Calculated properties

| Crystal | Symmetry | Method | Result |
|---|---|---|---|
| CuBTeS | Cc | Boltzmann equation in the hybrid HSE06 | share of the lattice thermal conductivity that is tunnelling between modes at 300 K by the Boltzmann equation in HSE06 1.29 %; ratio of the best direction's lattice thermal conductivity to the worst's at 300 K by the Boltzmann equation in HSE06 1.38; lattice thermal conductivity in its worst direction at 300 K by the Boltzmann equation in HSE06 5.45 W/(m K); mean width of the phonons, as a share of their frequency, at 300 K by the Boltzmann equation in HSE06 1.45 %; mean lattice thermal conductivity in HSE06 at 300 K 6.42 W/(m K) |
| Zn2SiO4-III | Pnma | Boltzmann equation in the hybrid HSE06 | share of the lattice thermal conductivity that is tunnelling between modes at 300 K by the Boltzmann equation in HSE06 1.76 %; ratio of the best direction's lattice thermal conductivity to the worst's at 300 K by the Boltzmann equation in HSE06 1.38; lattice thermal conductivity in its worst direction at 300 K by the Boltzmann equation in HSE06 11.09 W/(m K); mean width of the phonons, as a share of their frequency, at 300 K by the Boltzmann equation in HSE06 1.23 %; mean lattice thermal conductivity in HSE06 at 300 K 13.7 W/(m K) |
| MgBeGe<sub>2</sub>As<sub>4</sub> | I-42m | Boltzmann equation in the hybrid HSE06 | share of the lattice thermal conductivity that is tunnelling between modes at 300 K by the Boltzmann equation in HSE06 0.00 %; ratio of the best direction's lattice thermal conductivity to the worst's at 300 K by the Boltzmann equation in HSE06 1.25; lattice thermal conductivity in its worst direction at 300 K by the Boltzmann equation in HSE06 21.67 W/(m K); mean width of the phonons, as a share of their frequency, at 300 K by the Boltzmann equation in HSE06 0.50 %; mean lattice thermal conductivity in HSE06 at 300 K 25.23 W/(m K) |
| HfTe4 | P4/mcc | Boltzmann equation in the hybrid HSE06 | share of the lattice thermal conductivity that is tunnelling between modes at 300 K by the Boltzmann equation in HSE06 1.95 %; mean width of the phonons, as a share of their frequency, at 300 K by the Boltzmann equation in HSE06 1.14 % |